With r2SCAN meta-GGA, we obtain for La₂Mg₄RhPd (Amm2, no. 38) an imaginary part of the dielectric constant due to interband transitions at 3 eV of 9.8 and an imaginary part of the dielectric constant due to interband transitions at 5 eV of 5.1.
Calculations on RhZn₅ (Immm, no. 71) with r2SCAN meta-GGA yield an imaginary part of the dielectric constant due to interband transitions at 3 eV of 19 and an imaginary part of the dielectric constant due to interband transitions at 5 eV of 10.
With r2SCAN meta-GGA, we obtain for MoNiPdPt (P4mm, no. 99) an imaginary part of the dielectric constant due to interband transitions at 3 eV of 19 and an imaginary part of the dielectric constant due to interband transitions at 5 eV of 7.1.
With r2SCAN+rVV10, we obtain for PtTeS (C2/m, no. 12) an imaginary part of the dielectric constant due to interband transitions at 0.5 eV of 7.6, an imaginary part of the dielectric constant due to interband transitions at 0.75 eV of 15, an imaginary part of the dielectric constant due to interband transitions at 1 eV of 21, an imaginary part of the dielectric constant due to interband transitions at 1.25 eV of 35, an imaginary part of the dielectric constant due to interband transitions at 1.5 eV of 30 and an imaginary part of the dielectric constant due to interband transitions at 2 eV of 22.
With r2SCAN meta-GGA, we obtain for PdPt₄Cu₄ (I4/mmm, no. 139) an imaginary part of the dielectric constant due to interband transitions at 3 eV of 12 and an imaginary part of the dielectric constant due to interband transitions at 5 eV of 5.0.
Calculations on Sc₄SiPSe₂ (P2/m, no. 10) with r2SCAN meta-GGA yield an imaginary part of the dielectric constant due to interband transitions at 0.5 eV of 1.7, an imaginary part of the dielectric constant due to interband transitions at 0.75 eV of 2.7, an imaginary part of the dielectric constant due to interband transitions at 1 eV of 4.4, an imaginary part of the dielectric constant due to interband transitions at 1.25 eV of 8.1, an imaginary part of the dielectric constant due to interband transitions at 1.5 eV of 10 and an imaginary part of the dielectric constant due to interband transitions at 2 eV of 13.
Calculations on Ni₆BAs₂ (P6̄2m, no. 189) with r2SCAN meta-GGA yield an imaginary part of the dielectric constant due to interband transitions at 3 eV of 14 and an imaginary part of the dielectric constant due to interband transitions at 5 eV of 8.1.
Calculations on Mo3Sb7 (Im-3m) with r2SCAN meta-GGA yield an imaginary part of the dielectric constant due to interband transitions at 0.5 eV of 22, an imaginary part of the dielectric constant due to interband transitions at 0.75 eV of 8.9, an imaginary part of the dielectric constant due to interband transitions at 1 eV of 6.3, an imaginary part of the dielectric constant due to interband transitions at 1.25 eV of 9.1, an imaginary part of the dielectric constant due to interband transitions at 1.5 eV of 7.4 and an imaginary part of the dielectric constant due to interband transitions at 2 eV of 20.